Within LAK on r2SCAN geometries, cubic BN (F-43m) doped with Ge on 3.12% of the N sites (2.7×10²¹ cm⁻³) (periodic array of neutral dopants, at the undoped r2SCAN lattice, site symmetry 3m, no spin-orbit coupling) (remark: not checked against measurements; another form is close in energy, and other methods may prefer it) is found to have a net magnetic moment per dopant of 1 μB, a local magnetization on Ge of 0.33 μB and a magnetic moment on the neighbours of Ge of 0.27 μB.